Relaxed structures from a DFT study of these cases:
- an N dangling bond (backed by two Si) with added F near the interface of Si3N4 on the polar faces of Al0.25Ga0.75N
- an N dangling bond (backed by two Si) near the interface of Si3N4 on the polar faces of Al0.25Ga0.75N

They can include metastable forms and reference structures, such as a clean host or a free molecule. Learned potentials proposed many of the starting structures, and made any amorphous part.

A periodic cell (Al20Ga55H20N146Si50, charge -1), relaxed in r2SCAN:
291
Lattice="11.4786 0 0 -0.4415 11.4701 0 -0.3003 -0.2072 23.7841" pbc="T T T"
H 7.28 10.328 0.018
N 10.193 1.207 0.493
N 0.04 6.635 0.54
N 9.175 4.412 0.683
N 6.991 1.986 0.792
N 3.833 2.719 0.834
N 0.751 3.527 0.843
N 6.088 5.031 0.767
N 2.123 8.902 0.834
N 10.559 9.686 0.817
N 4.303 11.084 0.772
N 8.301 7.374 0.914
N 5.241 8.046 0.905
N 1.634 0.421 0.957
N 3.1 5.809 0.954
N 7.466 10.427 1.006
Ga 8.749 2.497 1.232
Ga 10.138 7.86 1.319
Al 9.248 10.977 1.308
Ga 6.533 0.281 1.414
Ga 3.361 0.899 1.428
Al 0.4 1.684 1.351
Ga 5.687 3.194 1.39
Ga 2.576 4.097 1.449
Ga 10.951 4.877 1.393
Ga 7.835 5.573 1.437
Al 4.765 6.272 1.443
Ga 1.786 7.052 1.365
Al 0.836 10.191 1.406
Ga 6.986 8.637 1.533
Ga 3.899 9.336 1.485
N 9.226 10.939 3.231
N 0.356 1.758 3.272
N 8.789 2.518 3.252
N 10.963 4.848 3.31
N 10.1 7.844 3.285
N 0.858 10.076 3.32
N 6.525 0.207 3.367
N 3.491 0.957 3.38
N 5.66 3.324 3.354
N 2.575 4.058 3.402
N 7.823 5.55 3.365
N 4.825 6.332 3.368
N 1.733 7.115 3.368
N 6.946 8.615 3.445
N 3.895 9.322 3.414
Ga 1.683 0.447 3.908
Ga 10.095 1.244 3.937
Ga 6.996 2.016 3.921
Ga 9.2 4.288 3.945
Al 3.041 5.831 3.914
Ga 10.544 9.65 3.923
Ga 3.901 2.756 3.982
Ga 0.803 3.521 3.96
Al 6.086 5.059 3.968
Ga -0.035 6.611 3.984
Ga 8.33 7.344 3.968
Al 5.215 8.08 4.006
Al 2.135 8.857 3.989
Ga 7.454 10.436 3.961
Ga 4.343 11.145 4.027
N 2.997 5.844 5.843
N 1.692 0.46 5.886
N 10.095 1.227 5.891
N 6.985 1.958 5.897
N 3.894 2.751 5.926
N 0.773 3.545 5.917
N 9.251 4.301 5.897
N 6.105 5.043 5.854
N -0.033 6.559 5.938
N 8.334 7.361 5.907
N 5.19 8.13 5.888
N 2.163 8.852 5.893
N 10.534 9.651 5.876
N 7.42 10.456 5.916
N 4.367 11.129 5.98
Al 6.546 0.213 6.526
Ga 8.759 2.499 6.508
Ga 5.668 3.259 6.529
Ga 2.568 4.051 6.519
Al 10.981 4.802 6.518
Ga 7.872 5.557 6.492
Ga 4.772 6.319 6.513
Al 1.72 7.095 6.486
Ga 10.112 7.874 6.528
Ga 6.975 8.644 6.5
Al 3.892 9.366 6.519
Ga 0.829 10.145 6.543
Ga 9.209 10.916 6.538
Ga 3.451 0.964 6.558
Ga 0.383 1.738 6.553
N 6.535 0.215 8.43
N 10.991 4.789 8.413
N 7.825 5.552 8.428
N 1.725 7.094 8.376
N 6.943 8.624 8.444
N 3.921 9.328 8.408
N 3.421 1 8.52
N 0.415 1.699 8.523
N 8.755 2.501 8.45
N 5.629 3.283 8.487
N 2.61 4.005 8.48
N 4.826 6.313 8.472
N 10.105 7.909 8.469
N 0.844 10.189 8.516
N 9.21 10.912 8.49
Ga 9.199 4.311 9.027
Ga -0.04 6.6 9.025
Ga 8.313 7.357 9.013
Al 5.22 8.089 9.027
Ga 10.085 1.233 9.108
Ga 6.979 1.997 9.091
Al 3.897 2.755 9.102
Ga 0.84 3.515 9.132
Al 6.106 5.031 9.05
Ga 3.02 5.812 9.09
Ga 2.152 8.855 9.11
Ga 7.426 10.408 9.085
Ga 4.308 11.133 9.065
Al 1.715 0.451 9.164
Ga 10.557 9.692 9.191
N 9.194 4.311 10.947
N 6.127 4.998 10.943
N -0.018 6.638 10.945
N 8.341 7.377 10.919
N 5.208 8.084 10.911
N 10.065 1.293 11.05
N 3.901 2.761 10.999
N 2.963 5.838 11.035
N 7.427 10.41 11.044
N 4.261 11.046 11.002
N 1.681 0.448 11.081
N 7.037 1.98 11.059
N 0.817 3.491 11.129
N 2.178 8.802 11.074
N 10.555 9.752 11.206
Ga 10.966 4.863 11.534
Ga 6.46 0.168 11.595
Al 8.784 2.578 11.579
Ga 5.666 3.226 11.636
Ga 7.86 5.617 11.587
Ga 4.782 6.27 11.559
Ga 10.097 7.897 11.602
Ga 6.981 8.593 11.561
Al 3.926 9.265 11.607
Ga 3.466 0.964 11.712
Al 0.35 1.701 11.652
Al 1.667 7.068 11.676
Ga 2.603 4.053 11.788
Ga 9.127 11.024 11.767
Ga 0.943 10.114 11.871
H 0.232 1.494 13.225
H 3.666 1.109 13.281
N 6.089 0.02 13.425
N 8.938 2.945 13.38
N 6.977 8.276 13.442
N 10.793 5.197 13.454
N 8.074 5.767 13.499
N 5.005 6.109 13.453
N 1.39 7.151 13.542
N 9.989 7.813 13.49
N 4.058 8.692 13.549
N 5.576 3.142 13.727
N 2.952 4.275 13.657
N 9.023 -0.008 13.795
N 1.578 9.831 13.802
H 6.549 3.396 13.938
H -0.021 4.529 13.885
Si 9.148 4.562 13.944
H 4.259 9.625 13.948
Si 8.393 7.414 14.008
Si 5.488 7.618 14.045
Si -0.216 6.839 14.12
Si 4.553 4.656 14.217
H 0.445 2.647 14.308
Si 2.381 8.341 14.314
H 9.325 10.971 14.352
Si 5.62 1.351 14.471
Si 6.958 11.186 14.485
Si 8.848 1.725 14.568
N 0.549 3.395 15.004
N 7.271 1.386 15.145
Si 2.169 3.901 15.125
Si 0.897 10.604 15.098
N 1.53 0.804 15.372
N 10.672 10.641 15.504
N 9.198 4.308 15.606
N 10.112 1.833 15.743
N 3.375 2.742 15.706
N 8.46 7.86 15.708
N 4.661 0.472 15.774
N 5.687 7.658 15.752
N 6.583 10.176 15.78
N 4.71 4.84 15.945
N -0.386 6.794 15.864
N 2.809 8.043 15.995
Si -0.104 0.797 16.137
Si 3.019 1.183 16.148
Si 10.615 3.453 16.053
H 9.021 5.088 16.227
N 1.952 5.263 16.238
Si 7.035 8.592 16.298
Si 9.8 7.58 16.749
Si 4.368 7.93 16.746
N 1.278 10.007 16.73
Si 4.541 3.349 16.846
Si 5.269 10.866 16.786
H 6.47 2.119 16.964
Si 0.493 5.743 17.008
Si 3.439 5.398 17.054
Si -0.377 10.188 17.133
Si 2.502 9.165 17.449
N 4.237 9.577 17.378
N 11.083 4.229 17.468
N 5.703 2.382 17.589
H 6.801 6.057 17.714
N -0.148 0.292 17.84
N 2.578 1.361 17.792
N 10.291 8.912 17.782
N 9.385 6.437 17.936
N 4.053 6.706 17.95
N 6.839 0.112 18.025
N 7.08 8.777 18.006
N 3.487 4.009 18.053
H 1.968 0.648 18.168
N 0.601 6.756 18.435
Si 7.924 5.996 18.666
Si 7.384 10.375 18.735
Si 2.665 2.739 18.803
Si 10.047 3.816 18.925
Si 5.941 1.287 19.011
N 9.717 2.225 19.005
Si 10.322 0.745 19.239
N 8.359 4.457 19.232
Si 10.56 6.496 19.217
N 2.108 8.854 19.186
N 8.985 10.674 19.356
Si 10.113 9.304 19.489
Si 6.5 8.14 19.569
Si 4.27 6.285 19.678
N 4.985 -0.056 19.816
Si 1.597 7.272 19.788
N 1.319 3.033 19.854
N 10.928 4.979 19.93
N 3.821 2.308 19.974
N 5.42 4.915 20.029
N 2.562 5.873 20.129
N 7.494 6.886 20.11
N 4.891 7.937 20.119
N 6.397 2.478 20.247
N 9.906 7.771 20.164
N 6.642 9.766 20.173
Si 7.128 4.03 20.297
N 2.143 0.326 20.368
N -0.026 9.889 20.448
Si 1.712 10.071 20.43
Si 1.108 4.655 20.465
Si 3.775 0.752 20.645
Si 4.896 3.38 20.61
Si 4.784 9.746 20.654
Si 1.111 1.591 20.921
H -0.39 10.722 20.943
N 10.998 0.895 21.056
Si 8.699 7.386 21.316
N 0.707 7.38 21.425
H 0.163 8.243 21.378
N 3.137 9.879 21.531
Si 7.267 10.101 21.77
N 8.367 0.281 22.035
N 7.347 4.319 22.045
N 0.776 4.835 22.19
N 9.544 6.038 22.223
N 8.214 8.755 22.185
H 7.56 0.838 22.336
N 4.072 0.948 22.331
N 4.507 3.653 22.272
N 5.533 10.149 22.266
Si 9.82 1.252 22.358
N 1.669 2.297 22.41
N 10.11 3.039 22.394
H 5.476 6.15 22.402
Si -0.165 6.246 22.49
Si 8.961 4.408 22.684
Si 5.767 4.755 22.79
Si 4.048 10.831 22.8
Si 3.419 2.418 22.892
Si 0.369 3.354 22.897
H 1.896 8.675 23.596
H 10.202 9.458 23.576
H 7.946 7.327 23.686
H 4.972 7.899 23.668

A periodic cell (Al20Ga55H20N146Si50, charge -1), relaxed in r2SCAN:
291
Lattice="11.4786 0 0 -0.4415 11.4701 0 -0.3003 -0.2072 23.7841" pbc="T T T"
H 7.263 10.327 0.01
N 10.167 1.206 0.494
N 0.014 6.642 0.552
N 9.157 4.41 0.677
N 6.966 1.984 0.798
N 3.8 2.711 0.845
N 0.728 3.519 0.845
N 6.061 5.03 0.801
N 2.104 8.901 0.835
N 10.538 9.686 0.817
N 4.284 11.081 0.767
N 1.612 0.421 0.946
N 8.281 7.371 0.908
N 5.22 8.043 0.909
N 3.079 5.809 0.972
N 7.448 10.423 0.999
Ga 8.724 2.501 1.232
Ga 10.115 7.862 1.326
Al 9.227 10.975 1.309
Ga 6.515 0.276 1.413
Ga 3.339 0.892 1.431
Al 0.377 1.68 1.355
Ga 5.661 3.19 1.399
Ga 10.926 4.873 1.394
Ga 7.818 5.568 1.44
Ga 1.765 7.053 1.373
Al 0.816 10.19 1.402
Ga 2.552 4.096 1.458
Al 4.744 6.272 1.459
Ga 6.967 8.633 1.529
Ga 3.881 9.335 1.484
N 9.211 10.936 3.231
N 0.343 1.754 3.274
N 8.775 2.516 3.252
N 10.95 4.846 3.311
N 10.085 7.843 3.289
N 0.845 10.075 3.317
N 6.513 0.202 3.367
N 3.476 0.951 3.382
N 5.645 3.318 3.362
N 2.56 4.054 3.408
N 7.813 5.547 3.368
N 4.811 6.331 3.38
N 1.718 7.114 3.374
N 6.934 8.612 3.442
N 3.882 9.319 3.414
Ga 1.669 0.444 3.913
Ga 10.081 1.242 3.937
Ga 6.984 2.011 3.923
Ga 9.188 4.285 3.947
Al 3.027 5.828 3.917
Ga 10.531 9.649 3.923
Ga 3.887 2.751 3.985
Ga 0.789 3.518 3.963
Al 6.075 5.055 3.97
Ga -0.05 6.609 3.987
Ga 8.317 7.341 3.971
Al 5.203 8.079 4.009
Al 2.123 8.857 3.99
Ga 7.441 10.432 3.962
Ga 4.331 11.142 4.028
N 2.992 5.84 5.846
N 1.686 0.457 5.888
N 10.089 1.224 5.891
N 6.981 1.953 5.898
N 3.888 2.746 5.929
N 0.767 3.541 5.919
N 9.246 4.297 5.899
N 6.101 5.039 5.856
N -0.039 6.555 5.939
N 8.328 7.357 5.909
N 5.186 8.128 5.89
N 2.158 8.85 5.893
N 10.528 9.648 5.876
N 7.415 10.452 5.917
N 4.363 11.126 5.981
Al 6.542 0.21 6.528
Ga 8.755 2.496 6.51
Ga 5.664 3.255 6.53
Ga 2.563 4.048 6.52
Al 10.976 4.798 6.52
Ga 7.867 5.554 6.495
Ga 4.769 6.316 6.513
Al 1.715 7.092 6.485
Ga 10.105 7.871 6.529
Ga 6.971 8.641 6.503
Al 3.888 9.363 6.52
Ga 0.824 10.141 6.543
Ga 9.204 10.913 6.54
Ga 3.447 0.959 6.558
Ga 0.377 1.735 6.554
N 6.538 0.211 8.432
N 10.993 4.784 8.415
N 7.828 5.547 8.43
N 1.728 7.089 8.373
N 6.948 8.621 8.447
N 3.925 9.324 8.408
N 3.424 0.994 8.519
N 0.417 1.695 8.523
N 8.759 2.497 8.451
N 5.635 3.279 8.488
N 2.614 4 8.48
N 4.831 6.309 8.471
N 10.105 7.905 8.47
N 0.845 10.184 8.513
N 9.212 10.91 8.491
Ga 9.201 4.306 9.031
Ga -0.037 6.597 9.022
Ga 8.316 7.351 9.017
Al 5.225 8.084 9.026
Ga 10.087 1.231 9.111
Ga 6.985 1.993 9.095
Al 3.903 2.748 9.098
Ga 0.845 3.511 9.133
Al 6.111 5.026 9.053
Ga 3.025 5.81 9.086
Ga 2.156 8.851 9.105
Ga 7.429 10.404 9.088
Ga 4.313 11.129 9.067
Al 1.719 0.446 9.159
Ga 10.559 9.688 9.189
N 6.139 4.993 10.947
N -0.009 6.635 10.941
N 8.349 7.366 10.924
N 5.22 8.08 10.909
N 3.916 2.751 10.992
N 9.203 4.305 10.951
N 2.977 5.836 11.03
N 7.437 10.407 11.047
N 4.274 11.043 11.006
N 1.691 0.442 11.072
N 10.074 1.292 11.053
N 7.052 1.976 11.063
N 0.831 3.486 11.131
N 2.19 8.798 11.065
N 10.563 9.748 11.203
Ga 10.976 4.859 11.53
Ga 6.472 0.166 11.601
Al 0.363 1.693 11.647
Al 8.798 2.577 11.594
Ga 5.678 3.218 11.632
Ga 7.873 5.606 11.604
Ga 4.794 6.267 11.56
Ga 10.105 7.893 11.598
Ga 6.992 8.588 11.561
Al 3.937 9.26 11.601
Ga 3.474 0.957 11.712
Al 1.678 7.065 11.667
Ga 2.626 4.048 11.775
Ga 9.138 11.022 11.768
Ga 0.955 10.109 11.859
H 0.252 1.464 13.218
H 3.653 1.101 13.277
N 6.116 0.036 13.435
N 8.962 2.951 13.398
N 10.812 5.201 13.444
N 6.996 8.276 13.442
N 8.093 5.753 13.521
N 5.037 6.112 13.454
N 1.407 7.151 13.533
N 10 7.811 13.485
N 4.079 8.691 13.54
N 3.017 4.265 13.631
N 5.618 3.138 13.728
N 9.045 -0.004 13.799
N 1.607 9.828 13.78
H 6.597 3.385 13.922
H 0.007 4.533 13.869
H 4.275 9.625 13.94
Si 9.185 4.565 13.975
Si 8.406 7.407 14.009
Si 5.507 7.623 14.044
Si -0.201 6.839 14.105
H 0.512 2.643 14.241
Si 4.607 4.652 14.214
Si 2.404 8.339 14.301
H 9.351 10.965 14.347
Si 5.662 1.362 14.486
Si 6.986 11.191 14.492
Si 8.887 1.728 14.584
N 0.607 3.397 14.933
Si 2.217 3.914 15.085
Si 0.92 10.587 15.079
N 7.308 1.388 15.165
N 1.555 0.782 15.374
N 10.691 10.614 15.466
N 9.31 4.312 15.635
N 10.177 1.826 15.737
N 3.393 2.742 15.698
N 8.468 7.843 15.705
N 4.684 0.479 15.779
N -0.364 6.785 15.848
N 5.698 7.665 15.752
N 6.604 10.18 15.786
N 4.765 4.823 15.948
Si 10.718 3.438 16.034
N 2.836 8.057 15.983
Si -0.077 0.755 16.13
Si 3.039 1.183 16.137
N 2.041 5.325 16.149
H 9.086 5.021 16.326
Si 7.051 8.588 16.3
Si 4.384 7.942 16.748
N 1.276 9.967 16.703
Si 4.549 3.343 16.847
Si 9.787 7.513 16.75
Si 5.286 10.872 16.789
H 6.476 2.135 16.991
Si 3.489 5.409 17.027
Si 0.6 5.793 16.952
Si -0.381 10.121 17.09
N -0.11 4.197 17.399
Si 2.512 9.162 17.438
N 4.245 9.588 17.385
N 5.693 2.378 17.606
H 6.791 6.097 17.732
N -0.127 0.211 17.817
N 2.584 1.367 17.79
N 10.269 8.869 17.756
N 9.366 6.338 17.906
N 6.849 0.127 18.035
N 3.464 4.013 18.032
N 4.051 6.716 17.952
N 7.077 8.789 18.001
H 2.006 0.631 18.176
N 0.6 6.765 18.402
Si 7.897 5.88 18.695
Si 7.38 10.373 18.729
Si 2.618 2.76 18.772
N 9.952 2.245 18.91
Si 5.947 1.293 19.02
Si 10.922 3.551 18.952
Si 10.355 0.696 19.2
Si 10.536 6.42 19.161
N 2.098 8.859 19.174
N 8.23 4.389 19.292
N 8.985 10.657 19.337
Si 10.105 9.26 19.462
Si 6.498 8.141 19.557
Si 4.259 6.32 19.694
N 4.943 0.004 19.799
N 1.135 3.064 19.754
Si 1.555 7.294 19.774
N -0.435 4.98 19.926
N 3.6 2.404 20.101
N 5.309 4.951 20.087
N 7.486 6.901 20.102
N 9.916 7.715 20.122
N 4.878 7.966 20.11
N 2.547 5.907 20.154
N 6.617 9.785 20.161
N 6.251 2.493 20.276
Si 7.042 4.042 20.326
N 2.108 0.317 20.361
N -0.043 9.863 20.431
Si 1.696 10.062 20.424
Si 3.729 0.792 20.648
Si 4.789 3.421 20.64
Si 1.188 4.757 20.56
Si 4.771 9.766 20.641
Si 1.068 1.546 20.947
H -0.425 10.672 20.948
N 10.971 0.862 21.082
Si 8.691 7.38 21.281
N 0.691 7.39 21.437
H 0.127 8.24 21.375
N 3.124 9.89 21.516
Si 7.259 10.107 21.755
N 8.341 0.297 22.022
N 7.287 4.307 22.089
N 8.236 8.773 22.146
N 9.533 6.027 22.206
H 7.53 0.843 22.331
N 4.031 0.951 22.335
N 4.459 3.674 22.319
N 0.787 4.858 22.252
N 5.519 10.166 22.253
Si 9.795 1.249 22.369
N 1.64 2.328 22.374
N 10.093 3.041 22.386
H 5.439 6.159 22.451
Si -0.191 6.262 22.509
Si 8.922 4.407 22.666
Si 5.731 4.76 22.826
Si 4.031 10.837 22.793
Si 3.393 2.425 22.903
Si 0.335 3.359 22.901
H 1.875 8.667 23.596
H 10.172 9.454 23.576
H 7.934 7.311 23.678
H 4.949 7.884 23.672

A periodic cell (Al20Ga55H20N146Si50, net moment 1 μB), relaxed in r2SCAN:
291
Lattice="11.4786 0 0 -0.4415 11.4701 0 -0.3003 -0.2072 23.7841" pbc="T T T"
H 7.244 10.328 0.007
N 10.166 1.202 0.481
N 0.011 6.639 0.545
N 9.151 4.409 0.681
N 6.962 1.98 0.784
N 3.793 2.706 0.845
N 0.723 3.514 0.84
N 6.05 5.027 0.814
N 2.102 8.899 0.836
N 10.536 9.682 0.813
N 4.283 11.078 0.769
N 1.61 0.417 0.932
N 8.278 7.368 0.905
N 5.217 8.04 0.913
N 3.075 5.807 0.958
N 7.445 10.419 0.993
Ga 8.716 2.498 1.243
Ga 10.111 7.861 1.33
Al 9.224 10.969 1.309
Ga 6.514 0.275 1.422
Ga 3.333 0.885 1.439
Al 0.377 1.675 1.357
Ga 5.656 3.179 1.411
Ga 10.925 4.87 1.401
Ga 7.812 5.57 1.449
Ga 1.765 7.052 1.378
Al 0.815 10.188 1.405
Ga 2.549 4.098 1.463
Al 4.732 6.273 1.473
Ga 6.963 8.63 1.534
Ga 3.879 9.332 1.491
N 9.209 10.935 3.227
N 0.341 1.751 3.271
N 8.772 2.514 3.251
N 10.948 4.844 3.311
N 10.083 7.841 3.288
N 0.843 10.075 3.317
N 6.511 0.203 3.368
N 3.472 0.949 3.383
N 5.642 3.315 3.364
N 2.557 4.054 3.408
N 7.809 5.546 3.37
N 4.804 6.329 3.385
N 1.716 7.112 3.373
N 6.931 8.611 3.443
N 3.88 9.319 3.416
Ga 1.666 0.442 3.922
Ga 10.08 1.239 3.939
Ga 6.982 2.009 3.933
Al 3.023 5.827 3.929
Ga 10.53 9.648 3.926
Ga 3.883 2.749 3.991
Ga 0.787 3.515 3.967
Ga 9.186 4.284 3.952
Al 6.071 5.053 3.975
Ga -0.051 6.608 3.991
Ga 8.315 7.341 3.976
Al 5.201 8.079 4.015
Al 2.121 8.856 3.994
Ga 7.439 10.431 3.966
Ga 4.329 11.141 4.033
N 1.684 0.457 5.891
N 10.088 1.224 5.891
N 6.98 1.953 5.902
N 3.886 2.746 5.931
N 0.765 3.541 5.92
N 9.244 4.297 5.9
N 6.099 5.039 5.859
N 2.989 5.841 5.851
N -0.041 6.556 5.94
N 8.326 7.358 5.91
N 5.184 8.129 5.893
N 2.156 8.851 5.895
N 10.527 9.649 5.877
N 7.414 10.452 5.917
N 4.362 11.126 5.983
Al 6.541 0.209 6.532
Ga 8.754 2.496 6.513
Ga 5.663 3.255 6.534
Ga 2.561 4.048 6.524
Al 10.975 4.799 6.523
Ga 7.866 5.554 6.497
Ga 4.767 6.317 6.517
Al 1.713 7.093 6.49
Ga 10.104 7.871 6.531
Ga 6.97 8.641 6.506
Al 3.886 9.364 6.524
Ga 0.823 10.142 6.547
Ga 9.203 10.914 6.541
Ga 3.446 0.959 6.562
Ga 0.376 1.735 6.558
N 6.538 0.212 8.434
N 10.993 4.786 8.417
N 7.828 5.549 8.431
N 1.727 7.093 8.377
N 6.947 8.622 8.449
N 3.924 9.326 8.412
N 3.423 0.995 8.522
N 0.417 1.697 8.527
N 8.759 2.499 8.453
N 5.634 3.28 8.49
N 2.613 4.002 8.483
N 4.831 6.311 8.474
N 10.105 7.908 8.471
N 0.845 10.187 8.517
N 9.212 10.913 8.492
Ga 9.2 4.308 9.03
Ga -0.038 6.6 9.022
Ga 8.315 7.353 9.017
Al 5.224 8.087 9.029
Ga 10.088 1.234 9.112
Ga 6.985 1.993 9.093
Al 3.902 2.75 9.098
Ga 0.845 3.513 9.133
Al 6.11 5.028 9.052
Ga 3.025 5.812 9.085
Ga 2.155 8.854 9.108
Ga 7.429 10.405 9.086
Ga 4.312 11.131 9.068
Al 1.719 0.449 9.164
Ga 10.559 9.691 9.187
N 6.139 4.995 10.946
N -0.008 6.641 10.942
N 8.348 7.371 10.926
N 5.221 8.083 10.914
N 3.917 2.753 10.992
N 9.203 4.309 10.951
N 2.978 5.84 11.03
N 7.439 10.408 11.047
N 4.275 11.046 11.008
N 1.694 0.447 11.083
N 10.076 1.296 11.056
N 7.053 1.976 11.063
N 0.832 3.491 11.133
N 2.189 8.804 11.072
N 10.564 9.753 11.204
Ga 10.978 4.864 11.52
Ga 6.475 0.165 11.596
Al 0.363 1.7 11.649
Al 8.797 2.58 11.59
Ga 5.68 3.22 11.623
Ga 7.872 5.609 11.597
Ga 4.795 6.269 11.557
Ga 10.105 7.898 11.594
Ga 6.993 8.593 11.562
Al 3.937 9.264 11.601
Ga 3.48 0.962 11.711
Al 1.681 7.069 11.664
Ga 2.629 4.052 11.768
Ga 9.14 11.025 11.759
Ga 0.952 10.114 11.859
H 0.248 1.479 13.223
H 3.696 1.112 13.283
N 6.119 0.021 13.432
N 8.952 2.957 13.398
N 10.812 5.21 13.437
N 8.092 5.76 13.517
N 5.042 6.114 13.453
N 1.413 7.151 13.534
N 10.001 7.821 13.486
N 6.996 8.286 13.45
N 4.074 8.694 13.549
N 3.031 4.263 13.626
N 5.624 3.134 13.722
N 9.045 0 13.802
N 1.593 9.829 13.801
H 6.606 3.373 13.914
H 0.012 4.545 13.854
H 4.275 9.63 13.942
Si 9.184 4.571 13.961
Si 8.408 7.41 14.002
Si 5.505 7.625 14.041
Si -0.198 6.847 14.092
H 0.52 2.656 14.221
Si 4.622 4.649 14.204
Si 2.4 8.344 14.305
H 9.349 10.971 14.346
Si 5.653 1.353 14.465
Si 6.986 11.186 14.492
Si 8.878 1.729 14.576
N 0.618 3.404 14.921
Si 2.23 3.915 15.074
Si 0.909 10.591 15.096
N 7.3 1.384 15.163
N 1.547 0.791 15.374
N 10.68 10.63 15.498
N 9.316 4.332 15.628
N 10.17 1.847 15.73
N 3.396 2.739 15.699
N 8.472 7.836 15.709
N 4.682 0.473 15.775
N -0.346 6.8 15.844
N 5.692 7.661 15.754
N 6.607 10.176 15.793
N 4.785 4.813 15.945
Si 10.726 3.455 16.007
N 2.824 8.071 15.999
Si -0.084 0.78 16.125
Si 3.04 1.178 16.127
N 2.065 5.327 16.146
H 9.139 5.083 16.283
Si 7.05 8.581 16.291
Si 9.809 7.534 16.736
N 1.27 10.001 16.739
Si 4.563 3.331 16.835
Si 4.38 7.946 16.75
Si 5.281 10.868 16.782
Si 0.626 5.808 16.935
H 6.47 2.094 16.962
Si 3.514 5.399 17.021
Si -0.389 10.162 17.122
N -0.093 4.207 17.378
Si 2.508 9.173 17.443
N 4.247 9.588 17.399
N 5.717 2.375 17.6
H 6.828 5.943 17.659
N -0.154 0.272 17.837
N 2.601 1.354 17.785
N 10.268 8.885 17.767
N 9.403 6.329 17.892
N 6.849 0.115 18.035
N 3.487 4.005 18.034
N 4.073 6.706 17.953
N 7.079 8.757 18.003
H 2.044 0.612 18.185
N 0.623 6.776 18.393
Si 7.936 5.894 18.632
Si 7.37 10.355 18.724
Si 2.631 2.749 18.755
N 9.893 2.314 18.872
Si 10.969 3.572 18.926
Si 5.948 1.285 19.012
Si 10.309 0.731 19.215
Si 10.573 6.437 19.157
N 2.107 8.857 19.185
N 8.967 10.67 19.336
N 8.293 4.455 19.455
Si 10.096 9.271 19.472
Si 6.491 8.118 19.556
N 1.133 3.052 19.729
Si 4.259 6.314 19.691
N 4.949 0.006 19.804
Si 1.572 7.292 19.776
N -0.413 4.987 19.91
N 3.59 2.39 20.098
N 5.326 4.936 20.087
N 7.494 6.841 20.063
N 9.906 7.714 20.112
N 4.883 7.94 20.129
N 2.559 5.896 20.156
N 6.613 9.759 20.156
N 6.257 2.507 20.26
N 2.102 0.309 20.357
Si 6.976 4.073 20.391
N -0.053 9.863 20.443
Si 1.692 10.056 20.431
Si 4.767 3.407 20.643
Si 1.199 4.754 20.564
Si 4.768 9.76 20.645
Si 3.724 0.778 20.653
Si 1.064 1.542 20.932
H -0.428 10.686 20.94
N 10.944 0.89 21.034
Si 8.701 7.349 21.277
N 0.689 7.378 21.422
H 0.131 8.232 21.367
N 3.125 9.891 21.515
Si 7.251 10.089 21.752
N 8.339 0.279 22.018
N 7.27 4.328 22.112
N 8.208 8.734 22.119
N 0.786 4.849 22.247
N 9.536 6.011 22.194
N 5.517 10.162 22.249
N 4.028 0.947 22.334
N 4.441 3.671 22.314
H 7.536 0.802 22.386
Si 9.784 1.246 22.378
N 1.627 2.319 22.36
N 10.081 3.038 22.379
H 5.403 6.152 22.452
Si -0.186 6.255 22.515
Si 8.918 4.4 22.684
Si 4.031 10.835 22.802
Si 3.38 2.414 22.91
Si 0.327 3.352 22.901
Si 5.699 4.762 22.855
H 1.876 8.666 23.598
H 10.186 9.451 23.572
H 7.926 7.308 23.676
H 4.941 7.876 23.676
